Relaxed structures from a DFT study of these cases:
- an O vacancy with added F near the interface of SiO2 on relaxed Si0.5Ge0.5(001)
- an O vacancy near the interface of SiO2 on relaxed Si0.5Ge0.5(001)

They can include metastable forms and reference structures, such as a clean host or a free molecule. Learned potentials proposed many of the starting structures, and made any amorphous part.

A periodic cell (FGe47H4O71Si89, charge -1), relaxed in r2SCAN:
212
Lattice="11.1006 0 0 0 11.1006 0 0.0499 0.6202 30.3851" pbc="T T T"
O 10.454 5.513 0.118
O 10.965 0.382 0.317
O 5.364 9.194 0.402
O 3.528 10.974 0.437
Ge 6.641 1.168 0.527
Ge 1.686 7.321 0.484
Si 4.697 4.784 0.709
Si 6.616 6.307 0.738
Si 0.964 1.489 0.829
Si 9.935 10.293 0.796
Si 9.521 4.444 0.911
Si 5.848 8.31 1.705
Si 2.714 0.327 1.827
Ge 5.629 2.936 1.924
Si 2.852 5.741 1.882
Ge 0.105 8.576 1.917
Si 8.237 0.167 2.043
Ge 10.963 3.04 2.132
Si 8.197 5.657 2.32
Ge 4.235 7.187 3.229
Ge 4.129 1.592 3.294
Si 1.456 4.387 3.314
Ge 9.734 7.184 3.347
Si 6.98 9.745 3.294
Si 1.534 9.899 3.297
Ge 9.59 1.568 3.473
Si 6.94 4.173 3.551
Ge 5.536 11.183 4.645
Ge 0.04 0.124 4.699
Si 2.787 2.995 4.71
Ge 0.035 5.726 4.721
Ge 5.513 5.681 4.737
Si 2.857 8.534 4.698
Si 8.37 8.528 4.761
Si 8.321 2.922 4.933
Ge 1.433 1.566 6.095
Si 4.116 4.337 6.141
Ge 1.462 7.132 6.098
Ge 6.995 7.082 6.104
Si 4.162 9.882 6.115
Si 9.728 9.885 6.131
Ge 6.928 1.461 6.163
Si 9.735 4.352 6.156
Ge 0.04 2.973 7.515
Ge 5.542 2.952 7.513
Si 2.769 5.697 7.514
Si 8.346 5.692 7.518
Ge 0.037 8.526 7.517
Ge 5.584 8.523 7.489
Si 2.791 11.243 7.492
Si 8.349 11.207 7.527
Ge 4.132 1.544 8.914
Ge 9.71 1.546 8.888
Si 1.432 4.333 8.908
Si 6.984 4.317 8.89
Ge 4.156 7.106 8.877
Ge 9.701 7.104 8.905
Si 1.445 9.89 8.907
Si 6.985 9.864 8.903
Si 2.79 2.978 10.29
Si 8.357 2.959 10.264
Ge 5.559 5.686 10.272
Ge 11.111 5.671 10.288
Si 2.805 8.51 10.28
Si 8.319 8.509 10.283
Ge 0.031 11.249 10.302
Ge 5.582 11.239 10.292
Si 9.681 9.873 11.637
Ge 1.446 1.59 11.709
Ge 7.005 1.579 11.678
Si 4.144 4.336 11.672
Si 9.704 4.3 11.672
Ge 1.449 7.068 11.666
Ge 6.957 7.102 11.686
Si 4.173 9.864 11.665
Si 8.328 5.657 13.019
Ge 11.072 8.474 12.976
Si 8.356 11.236 13.048
Si 2.849 11.254 13.033
Ge 0.026 3.005 13.123
Ge 5.6 3.038 13.05
Si 2.786 5.65 13.101
Ge 5.521 8.494 13.107
Si 1.395 9.865 14.262
Ge 4.253 1.582 14.43
Ge 9.699 7.019 14.393
Si 7.025 9.84 14.412
Ge 9.695 1.565 14.466
Si 6.944 4.434 14.487
Ge 4.112 7.041 14.532
Si 1.446 4.327 14.58
Si 2.615 8.492 15.726
Si 8.293 3.014 15.785
Si 8.306 8.394 15.757
Ge 0.066 11.198 15.751
Ge 5.705 11.232 15.814
Si 2.822 2.874 15.906
Ge 11.124 5.762 15.962
Ge 5.685 5.861 16.013
Si 10.119 9.388 16.88
Ge 3.73 10.237 16.853
Si 1.983 0.837 16.954
Si 0.779 7.79 17.079
Si 7.133 1.548 17.173
Si 4.318 4.252 17.192
Ge 9.815 4.129 17.267
H 10.879 3.019 17.507
Si 7.351 7.025 17.466
O 8.379 0.91 18.061
H 3.94 9.838 18.308
Si 5.458 2.577 18.412
O 3.487 5.094 18.388
O 6.566 8.237 18.394
O 9.771 9.804 18.449
O 1.778 0.734 18.62
O 0.924 7.781 18.749
O 4.292 1.463 18.758
Si 8.907 10.959 19.168
O 1.042 5.297 19.321
Si 2.86 1.551 19.507
O 2.264 3.033 19.491
Si 2.463 4.605 19.539
Si 9.287 4.876 19.482
O 9.891 6.379 19.747
Si 0.379 6.688 19.806
Si 6.625 8.995 19.801
O 7.586 10.298 19.834
O 5.904 3.081 19.898
O 7.825 4.831 20.154
O 9.849 0.623 20.264
O 5.144 9.507 20.289
F 10.103 3.859 20.419
Si 6.519 4.222 20.839
O 3.087 1.101 21.032
O 2.931 4.96 21.043
O 5.478 5.44 20.981
O 7.15 7.976 20.967
O 3.77 7.426 21.131
O 0.777 7.064 21.329
Si 4.303 8.896 21.533
Si 4.086 5.916 21.603
Si 10.377 11.36 21.751
O 3.039 9.783 21.976
O 9.862 9.844 21.97
O 0.873 11.368 22.045
Si 2.481 11.287 22.204
O 6.792 3.521 22.268
Si 6.815 7.983 22.541
O 9.688 1.22 22.845
O 5.368 8.702 22.765
Si 0.513 6.839 22.9
O 6.819 6.474 23.102
O 4.092 5.804 23.216
O 11.039 5.38 23.291
Si 9.5 9.072 23.327
O 10.462 7.811 23.435
O 7.929 8.769 23.383
O 3.011 0.672 23.659
O 1.873 7.105 23.735
Si 6.472 3.067 23.779
O 5.063 2.297 23.915
Si 9.176 1.933 24.19
O 7.566 1.974 24.241
O 9.702 3.432 24.18
Si 3.14 6.361 24.399
Si 10.079 4.938 24.515
Si 7.14 5.906 24.579
O 9.767 9.955 24.613
Si 3.962 1.437 24.724
O 6.521 4.409 24.705
O 8.745 5.831 24.717
O 2.694 5.101 25.292
O 3.935 7.419 25.323
O 3.05 2.501 25.527
O 9.7 1.226 25.552
O 6.519 6.949 25.666
O 4.638 11.54 25.831
O 10.877 5.016 25.913
Si 10.172 10.819 25.865
O 0.678 10.747 26.051
Si 3.13 3.916 26.283
Si 5.176 7.579 26.349
O 5.259 9.146 26.771
O 4.586 4.189 26.929
Si 4.49 10.54 27.113
O 9.482 10.2 27.197
O 2.907 10.277 27.342
O 2.149 3.88 27.542
Si 10.607 5.013 27.495
Si 1.45 10.929 27.461
O 4.926 6.701 27.69
O 1.425 1.393 27.806
O 9.102 5.529 27.823
O 10.81 3.509 28.107
Si 5.136 5.144 28.107
O 0.561 6.052 28.168
Si 1.195 2.883 28.348
O 6.687 4.713 28.255
O 5.019 11.166 28.532
Si 10.147 9.684 28.577
O 0.611 10.144 28.601
O 10.184 8.09 28.771
Si 7.965 5.389 28.962
Si 0.163 7.034 29.398
O 4.394 4.952 29.534
O 7.445 6.793 29.633
H 7.406 2.298 29.669
O 9.32 10.344 29.793
O 1.592 2.902 29.905
O 8.566 4.433 30.144
Si 5.047 11.274 30.176
H 2.766 8.937 30.341

A periodic cell (FGe47H4O71Si89, charge +1), relaxed in r2SCAN:
212
Lattice="11.1006 0 0 0 11.1006 0 0.0499 0.6202 30.3851" pbc="T T T"
O 10.446 5.54 0.127
O 10.965 0.362 0.335
O 5.383 9.191 0.402
Ge 6.652 1.161 0.522
Ge 1.692 7.323 0.481
O 3.542 10.962 0.454
Si 4.703 4.785 0.707
Si 6.625 6.305 0.74
Si 0.973 1.471 0.811
Si 9.939 10.275 0.815
Si 9.527 4.451 0.906
Si 5.86 8.309 1.703
Si 2.722 0.323 1.83
Ge 5.64 2.932 1.915
Si 2.859 5.743 1.881
Ge 0.119 8.567 1.928
Si 8.241 0.165 2.048
Ge 10.982 3.04 2.109
Si 8.204 5.653 2.326
Ge 4.244 7.187 3.228
Ge 4.14 1.592 3.291
Si 1.466 4.383 3.307
Ge 9.744 7.178 3.349
Si 6.988 9.743 3.299
Si 1.545 9.895 3.303
Ge 9.606 1.573 3.458
Si 6.946 4.168 3.548
Ge 5.542 11.18 4.642
Ge 0.049 0.125 4.692
Si 2.799 2.994 4.706
Ge 0.044 5.718 4.716
Ge 5.522 5.679 4.733
Si 2.87 8.532 4.699
Si 8.382 8.525 4.762
Si 8.335 2.92 4.925
Ge 1.445 1.562 6.09
Si 4.127 4.335 6.138
Ge 1.474 7.124 6.091
Ge 7.009 7.075 6.101
Si 4.174 9.879 6.115
Si 9.74 9.885 6.127
Ge 6.943 1.456 6.152
Si 9.747 4.348 6.153
Ge 5.559 2.949 7.502
Ge 0.054 2.969 7.509
Si 2.778 5.692 7.51
Si 8.361 5.686 7.519
Ge 0.053 8.523 7.506
Ge 5.599 8.518 7.483
Si 2.803 11.238 7.489
Si 8.361 11.206 7.521
Ge 4.145 1.545 8.902
Ge 9.725 1.543 8.881
Si 1.445 4.325 8.904
Si 6.997 4.308 8.888
Ge 4.167 7.104 8.867
Ge 9.723 7.103 8.899
Si 1.456 9.885 8.902
Si 7 9.861 8.895
Si 2.801 2.969 10.285
Si 8.376 2.955 10.264
Ge 0.026 5.662 10.288
Ge 5.564 5.677 10.258
Si 2.821 8.506 10.275
Si 8.34 8.509 10.271
Ge 0.044 11.246 10.294
Ge 5.595 11.236 10.278
Si 9.7 9.867 11.63
Ge 1.457 1.583 11.704
Ge 7.016 1.568 11.672
Si 4.157 4.327 11.663
Si 9.719 4.296 11.672
Ge 1.472 7.064 11.669
Ge 6.973 7.093 11.653
Si 4.179 9.875 11.654
Ge 5.6 3.019 13.041
Si 8.331 5.662 13.003
Ge 11.098 8.478 12.97
Si 8.391 11.244 13.039
Si 2.858 11.253 13.037
Ge 0.041 3.003 13.117
Si 2.796 5.618 13.106
Ge 5.552 8.492 13.068
Si 1.41 9.862 14.267
Ge 4.254 1.583 14.438
Ge 9.737 6.985 14.37
Si 6.994 9.878 14.382
Ge 9.707 1.573 14.466
Si 6.979 4.398 14.46
Ge 4.102 7.096 14.489
Si 1.448 4.318 14.59
Si 8.451 8.518 15.681
Ge 0.096 11.223 15.741
Si 8.299 2.998 15.806
Si 2.626 8.502 15.756
Ge 5.704 11.244 15.835
Si 2.817 2.866 15.917
Ge 5.575 5.719 15.967
Ge 0.035 5.751 15.98
Si 10.214 9.438 16.935
Ge 3.738 10.243 16.883
Si 1.994 0.836 16.982
Si 6.896 7.43 17.009
Si 0.803 7.766 17.101
Si 7.13 1.545 17.199
Ge 9.801 4.136 17.292
Si 4.248 4.213 17.293
H 10.851 3.041 17.578
O 8.381 0.913 18.08
H 3.952 9.839 18.335
O 3.413 5.103 18.428
O 6.527 8.168 18.395
Si 5.449 2.547 18.469
O 9.802 9.821 18.48
O 1.76 0.729 18.635
O 4.262 1.45 18.763
O 0.913 7.753 18.763
Si 8.913 10.968 19.195
O 0.975 5.279 19.393
Si 2.837 1.54 19.54
O 2.241 3.024 19.505
Si 9.273 4.85 19.534
Si 2.404 4.598 19.605
O 9.831 6.382 19.702
Si 0.327 6.696 19.839
Si 6.609 8.972 19.829
O 7.574 10.254 19.776
O 5.917 3.008 19.951
O 7.749 4.845 20.044
O 9.826 0.632 20.298
O 5.126 9.464 20.271
F 10.035 3.862 20.519
Si 6.51 4.2 20.856
O 7.143 7.922 20.934
O 3.088 1.088 21.05
O 5.429 5.382 20.963
O 2.883 4.949 21.098
O 3.758 7.392 21.123
O 0.679 7.122 21.346
Si 4.289 8.859 21.54
Si 4.066 5.89 21.636
Si 10.38 11.369 21.789
O 3.046 9.766 21.975
O 9.819 9.87 22.004
O 0.882 11.332 22.034
Si 2.486 11.268 22.229
O 6.859 3.534 22.273
Si 6.818 7.917 22.528
O 5.382 8.659 22.739
O 9.751 1.27 22.868
Si 0.503 6.901 22.94
O 6.814 6.407 23.069
O 4.116 5.799 23.241
O 10.992 5.454 23.296
O 7.94 8.684 23.355
Si 9.48 9.105 23.378
O 10.547 7.935 23.549
O 3.027 0.658 23.668
O 1.911 7.11 23.69
Si 6.506 3.049 23.783
O 5.095 2.275 23.871
O 7.598 1.954 24.239
Si 9.211 1.966 24.217
O 9.678 3.483 24.172
Si 3.144 6.366 24.414
Si 10.062 4.98 24.534
Si 7.129 5.893 24.58
O 9.588 10.05 24.64
Si 3.992 1.443 24.717
O 6.54 4.386 24.713
O 8.732 5.876 24.733
O 2.671 5.111 25.292
O 3.917 7.433 25.336
O 3.085 2.526 25.49
O 9.761 1.29 25.583
O 6.487 6.954 25.628
O 4.665 11.559 25.83
O 10.878 5.041 25.917
Si 10.137 10.851 25.889
O 0.642 10.673 26.02
Si 3.133 3.926 26.276
Si 5.169 7.593 26.351
O 5.266 9.16 26.759
O 4.585 4.222 26.917
Si 4.491 10.55 27.104
O 9.459 10.249 27.231
O 2.903 10.286 27.295
Si 1.435 10.909 27.418
O 2.15 3.86 27.528
Si 10.611 5.016 27.502
O 1.383 1.383 27.717
O 4.944 6.721 27.697
O 9.107 5.535 27.827
O 10.806 3.506 28.098
Si 5.141 5.16 28.107
O 0.573 6.041 28.185
Si 1.184 2.857 28.313
O 6.689 4.719 28.256
O 5.003 11.164 28.534
Si 10.15 9.691 28.584
O 0.615 10.151 28.592
O 10.197 8.093 28.745
Si 7.969 5.391 28.962
Si 0.164 7.041 29.394
O 4.397 4.964 29.534
O 7.451 6.794 29.639
H 7.428 2.298 29.675
O 9.327 10.314 29.822
O 1.599 2.839 29.866
O 8.572 4.436 30.146
Si 5.053 11.268 30.174
H 2.775 8.944 30.356

A periodic cell (FGe47H4O71Si89, net moment 1 μB), relaxed in r2SCAN:
212
Lattice="11.1006 0 0 0 11.1006 0 0.0499 0.6202 30.3851" pbc="T T T"
O 10.417 5.544 0.108
O 10.933 0.38 0.317
O 5.349 9.193 0.423
O 3.517 10.976 0.441
Ge 6.629 1.171 0.526
Ge 1.663 7.33 0.461
Si 4.679 4.775 0.697
Si 6.597 6.3 0.718
Si 0.946 1.484 0.803
Si 9.914 10.29 0.81
Si 9.505 4.455 0.896
Si 5.845 8.302 1.709
Si 2.697 0.336 1.82
Ge 5.62 2.942 1.922
Si 2.837 5.752 1.861
Ge 0.099 8.582 1.916
Si 8.222 0.18 2.048
Ge 10.962 3.053 2.102
Si 8.181 5.664 2.307
Ge 4.221 7.191 3.218
Ge 4.115 1.604 3.286
Si 1.446 4.401 3.296
Ge 9.72 7.193 3.334
Si 6.971 9.755 3.293
Si 1.525 9.909 3.293
Ge 9.588 1.59 3.455
Si 6.929 4.186 3.544
Ge 5.526 0.097 4.634
Ge 0.034 0.146 4.685
Si 2.781 3.016 4.697
Ge 0.027 5.741 4.704
Ge 5.504 5.698 4.728
Si 2.854 8.55 4.688
Si 8.368 8.548 4.752
Si 8.321 2.943 4.92
Ge 6.925 1.48 6.144
Ge 1.428 1.59 6.08
Si 4.108 4.357 6.131
Si 9.731 4.376 6.144
Ge 1.455 7.149 6.082
Ge 6.988 7.108 6.088
Si 4.157 9.902 6.105
Si 9.725 9.909 6.119
Si 2.79 0.17 7.475
Ge 0.041 3.001 7.501
Ge 5.544 2.978 7.494
Si 2.763 5.722 7.502
Si 8.344 5.725 7.498
Ge 0.039 8.552 7.499
Ge 5.584 8.55 7.477
Si 8.347 11.235 7.513
Ge 4.132 1.576 8.895
Ge 9.71 1.579 8.87
Si 1.428 4.361 8.899
Si 6.982 4.355 8.865
Ge 4.152 7.137 8.858
Ge 9.7 7.136 8.887
Si 1.446 9.919 8.887
Si 6.985 9.896 8.891
Si 8.366 3.013 10.235
Ge 5.554 5.716 10.249
Si 2.793 3.009 10.276
Ge 11.106 5.707 10.276
Si 2.81 8.546 10.261
Si 8.326 8.545 10.267
Ge 0.037 11.283 10.278
Ge 5.586 11.279 10.274
Ge 7.009 1.646 11.637
Ge 1.449 7.109 11.645
Si 4.175 9.905 11.644
Si 9.691 9.915 11.616
Ge 1.451 1.619 11.691
Si 9.704 4.34 11.668
Si 4.14 4.375 11.657
Ge 6.959 7.131 11.655
Ge 5.6 3.082 13.031
Si 8.317 5.698 13.011
Ge 11.086 8.52 12.961
Si 2.853 11.288 13.021
Si 8.379 11.326 12.988
Ge 0.041 3.043 13.106
Si 2.773 5.685 13.085
Ge 5.537 8.534 13.068
Si 1.405 9.903 14.262
Si 7.029 9.945 14.311
Ge 4.262 1.621 14.408
Ge 9.712 7.049 14.369
Ge 9.716 1.613 14.456
Si 6.945 4.463 14.486
Ge 4.093 7.109 14.485
Si 1.447 4.36 14.581
Si 8.415 8.607 15.626
Si 2.62 8.532 15.738
Si 8.298 3.039 15.789
Ge 0.109 11.266 15.753
Ge 5.718 11.267 15.774
Si 2.852 2.915 15.9
Ge 11.107 5.782 15.968
Ge 5.58 5.86 15.969
Ge 3.767 10.273 16.844
Si 10.194 9.462 16.905
Si 2.038 0.881 16.962
Si 7.122 1.563 17.147
Si 7.089 7.411 17.064
Si 0.794 7.785 17.087
Ge 9.74 4.205 17.325
Si 4.256 4.303 17.271
H 10.741 3.143 17.818
O 8.34 0.933 18.088
O 6.558 8.349 18.327
H 4 9.906 18.304
Si 5.514 2.649 18.429
O 3.273 5.107 18.367
O 9.785 9.852 18.456
O 1.844 0.748 18.621
O 0.941 7.685 18.747
F 7.34 5.857 18.801
O 4.333 1.595 18.868
Si 8.91 10.996 19.191
Si 8.785 5.292 19.267
O 0.871 5.218 19.544
Si 2.874 1.573 19.564
O 2.19 3.021 19.589
Si 2.355 4.601 19.609
O 9.756 6.539 19.65
O 6.289 3.071 19.793
Si 0.269 6.693 19.831
Si 6.635 9.014 19.798
O 7.617 10.292 19.867
O 9.86 0.641 20.292
O 5.159 9.513 20.284
O 8.261 4.56 20.627
O 7.14 7.927 20.911
Si 6.727 4.088 20.955
O 2.998 4.966 21.036
O 5.609 5.263 20.981
O 3.107 1.048 21.059
O 3.954 7.348 21.117
O 0.615 7.158 21.334
Si 4.359 8.856 21.54
Si 4.23 5.827 21.593
Si 10.393 11.357 21.781
O 3.06 9.704 21.963
O 9.855 9.853 22.009
O 0.895 11.315 22.049
Si 2.501 11.211 22.218
O 6.769 3.299 22.341
Si 6.856 7.921 22.509
O 5.445 8.707 22.758
O 9.736 1.251 22.863
Si 0.522 6.895 22.924
O 6.81 6.41 23.068
O 4.196 5.715 23.206
O 10.975 5.459 23.274
O 8.015 8.62 23.348
Si 9.536 9.092 23.388
O 1.969 7.015 23.613
O 10.645 7.966 23.611
O 3.038 0.582 23.67
Si 6.5 2.965 23.888
O 5.091 2.211 24.026
O 9.666 3.476 24.136
Si 9.233 1.948 24.228
O 7.624 1.91 24.37
Si 3.195 6.278 24.35
Si 10.054 4.971 24.511
Si 7.128 5.879 24.571
O 9.591 10.058 24.645
O 6.555 4.366 24.721
O 8.731 5.871 24.721
Si 3.949 1.354 24.768
O 2.721 5.024 25.236
O 3.928 7.365 25.288
O 3.01 2.423 25.527
O 9.862 1.297 25.573
O 6.492 6.922 25.643
O 10.866 5.017 25.899
Si 10.165 10.844 25.892
O 4.609 11.459 25.871
O 0.661 10.617 26.056
Si 3.113 3.85 26.263
Si 5.146 7.525 26.343
O 5.218 9.077 26.806
O 4.564 4.099 26.933
O 9.45 10.274 27.232
Si 4.463 10.475 27.158
O 2.879 10.231 27.399
O 2.103 3.853 27.498
Si 10.584 5.004 27.484
Si 1.42 10.882 27.468
O 1.361 1.362 27.738
O 4.886 6.622 27.66
O 9.077 5.517 27.803
O 10.775 3.496 28.087
Si 5.113 5.075 28.099
O 6.671 4.673 28.245
O 0.535 6.041 28.165
Si 1.154 2.849 28.305
Si 10.11 9.695 28.592
O 0.576 10.15 28.637
O 5.012 11.128 28.551
O 10.155 8.094 28.727
Si 7.942 5.371 28.945
Si 0.131 7.045 29.375
O 4.38 4.905 29.533
O 7.413 6.777 29.609
H 7.393 2.298 29.666
O 9.283 10.316 29.827
O 1.574 2.855 29.857
O 8.555 4.431 30.134
Si 5.037 11.268 30.189
H 2.746 8.946 30.324

A periodic cell (FGe47H4O71Si89, net moment 1 μB), relaxed in r2SCAN:
212
Lattice="11.1006 0 0 0 11.1006 0 0.0499 0.6202 30.3851" pbc="T T T"
O 10.431 5.539 0.109
O 10.955 0.379 0.319
O 5.359 9.19 0.416
O 3.526 10.971 0.439
Ge 6.639 1.166 0.526
Ge 1.677 7.327 0.472
Si 4.691 4.777 0.702
Si 6.61 6.302 0.728
Si 0.962 1.486 0.81
Si 9.93 10.291 0.808
Si 9.516 4.452 0.898
Si 5.849 8.302 1.709
Si 2.709 0.329 1.822
Ge 5.628 2.936 1.921
Si 2.846 5.744 1.869
Ge 0.106 8.576 1.919
Si 8.232 0.172 2.047
Ge 10.967 3.047 2.11
Si 8.191 5.656 2.313
Ge 4.229 7.184 3.222
Ge 4.126 1.594 3.289
Si 1.454 4.39 3.302
Ge 9.729 7.184 3.34
Si 6.98 9.745 3.293
Si 1.533 9.901 3.295
Ge 9.593 1.579 3.46
Si 6.936 4.175 3.546
Ge 5.534 11.184 4.636
Ge 0.038 0.131 4.689
Si 2.785 3 4.7
Ge 0.033 5.727 4.709
Ge 5.508 5.683 4.73
Si 2.858 8.536 4.691
Si 8.371 8.532 4.757
Si 8.324 2.927 4.923
Ge 6.93 1.463 6.149
Ge 1.432 1.571 6.084
Si 4.112 4.34 6.134
Si 9.736 4.357 6.147
Ge 1.461 7.133 6.086
Ge 6.991 7.087 6.092
Si 4.162 9.885 6.107
Si 9.728 9.891 6.124
Ge 0.041 2.978 7.505
Ge 5.545 2.956 7.498
Si 2.765 5.701 7.506
Si 8.344 5.699 7.503
Ge 0.04 8.53 7.504
Ge 5.584 8.528 7.48
Si 2.792 11.247 7.477
Si 8.348 11.213 7.518
Ge 4.133 1.549 8.895
Ge 9.712 1.553 8.877
Si 1.428 4.337 8.902
Si 6.985 4.325 8.873
Ge 4.153 7.113 8.865
Ge 9.699 7.11 8.888
Si 1.45 9.894 8.892
Si 6.985 9.87 8.894
Si 8.361 2.976 10.248
Si 2.793 2.979 10.275
Ge 5.559 5.69 10.253
Ge 11.097 5.675 10.277
Si 2.805 8.517 10.27
Si 8.324 8.516 10.269
Ge 5.581 11.247 10.277
Ge 0.039 11.253 10.284
Ge 1.433 7.078 11.647
Si 9.691 9.88 11.619
Ge 1.452 1.591 11.693
Ge 7.004 1.601 11.651
Si 4.146 4.34 11.651
Si 9.697 4.308 11.674
Ge 6.959 7.105 11.663
Si 4.173 9.875 11.653
Ge 5.601 3.049 13.038
Si 8.312 5.666 13.02
Ge 11.069 8.484 12.978
Si 2.848 11.259 13.027
Si 8.377 11.275 12.999
Ge 0.032 3.005 13.106
Si 2.765 5.645 13.06
Ge 5.537 8.503 13.079
Si 1.397 9.873 14.266
Si 7.047 9.887 14.345
Ge 4.259 1.589 14.414
Ge 9.7 7.004 14.399
Ge 9.712 1.567 14.458
Si 6.946 4.428 14.499
Ge 4.079 7.056 14.461
Si 1.451 4.322 14.561
Si 2.628 8.499 15.721
Si 8.384 8.512 15.707
Si 8.313 3.007 15.787
Ge 0.092 11.212 15.766
Ge 5.726 11.238 15.784
Si 2.828 2.866 15.892
Ge 0.042 5.746 15.955
Ge 5.538 5.81 15.967
Ge 3.775 10.229 16.846
Si 6.472 7.875 16.899
Si 10.177 9.414 16.945
Si 2.026 0.835 16.968
Si 0.817 7.758 17.085
Si 7.129 1.549 17.158
Ge 9.804 4.145 17.3
Si 4.221 4.253 17.255
H 10.797 3.086 17.799
O 8.358 0.922 18.087
H 3.992 9.858 18.311
Si 5.495 2.624 18.423
O 3.26 5.069 18.361
F 7.558 6.015 18.383
O 6.487 8.407 18.449
O 9.78 9.834 18.493
O 1.833 0.734 18.629
O 1.019 7.651 18.738
O 4.33 1.547 18.853
Si 8.815 5.354 19.124
Si 8.922 11.003 19.209
O 0.864 5.183 19.54
Si 2.88 1.539 19.57
O 2.22 2.997 19.637
Si 2.353 4.579 19.615
O 9.798 6.569 19.575
O 6.202 3.094 19.808
Si 0.301 6.677 19.813
Si 6.608 9.098 19.892
O 7.618 10.352 19.916
O 9.882 0.66 20.293
O 5.151 9.618 20.411
O 8.157 4.695 20.455
Si 6.683 4.166 20.899
O 5.579 5.348 20.931
O 2.978 5.006 21.033
O 7.125 7.986 20.967
O 3.118 0.999 21.059
O 3.929 7.406 21.117
O 0.623 7.138 21.322
Si 4.204 5.882 21.578
Si 4.338 8.888 21.616
Si 10.391 11.372 21.788
O 9.837 9.87 22.006
O 3.026 9.7 22.059
O 0.887 11.335 22.074
O 6.793 3.419 22.311
Si 2.49 11.223 22.251
Si 6.843 7.94 22.561
O 5.416 8.687 22.835
O 9.732 1.27 22.863
Si 0.519 6.893 22.914
O 6.831 6.415 23.076
O 4.195 5.755 23.192
O 10.977 5.459 23.278
O 8 8.652 23.393
Si 9.53 9.104 23.386
O 1.96 7.029 23.617
O 10.627 7.962 23.58
O 3.031 0.629 23.687
Si 6.496 3.015 23.841
O 5.083 2.26 23.969
O 9.659 3.489 24.149
Si 9.213 1.964 24.221
O 7.602 1.934 24.308
Si 3.193 6.296 24.348
Si 10.059 4.981 24.522
Si 7.138 5.891 24.583
O 9.629 10.069 24.637
O 6.556 4.382 24.726
O 8.74 5.884 24.744
Si 3.974 1.395 24.76
O 2.724 5.033 25.224
O 3.923 7.373 25.301
O 3.042 2.447 25.548
O 9.807 1.309 25.579
O 6.493 6.94 25.642
O 10.88 5.025 25.905
Si 10.165 10.866 25.891
O 4.657 11.501 25.854
O 0.666 10.681 26.046
Si 3.127 3.88 26.27
Si 5.15 7.548 26.343
O 5.229 9.107 26.782
O 4.578 4.149 26.928
Si 4.484 10.509 27.135
O 9.465 10.269 27.226
O 2.897 10.272 27.356
O 2.123 3.879 27.51
Si 10.6 5.018 27.489
Si 1.436 10.915 27.456
O 4.906 6.662 27.676
O 1.384 1.388 27.756
O 9.093 5.532 27.81
O 10.794 3.513 28.099
Si 5.128 5.111 28.103
O 6.684 4.697 28.244
O 0.553 6.057 28.165
Si 1.176 2.874 28.32
O 5.022 11.139 28.545
Si 10.134 9.702 28.586
O 0.6 10.157 28.616
O 10.175 8.103 28.739
Si 7.958 5.384 28.95
Si 0.147 7.049 29.384
O 4.393 4.925 29.533
O 7.431 6.786 29.621
H 7.403 2.297 29.668
O 9.306 10.329 29.818
O 1.59 2.875 29.873
O 8.565 4.434 30.134
Si 5.047 11.267 30.185
H 2.759 8.945 30.338
